First-principles data

Y6Ga2Al (Immm) was studied in DFT-r2SCAN, where its magnetic moment equals 0.00 μB/atom.